Calculated properties

Fe4PtPdNi2 [Cmmm], at 5 GPa | TASK | density of states within about 0.2 eV of the Fermi energy: 0.561 states/eV per atom | spin polarization near EF: -59.07 % | largest single-site spin moment (m_max): 3.145 μ_B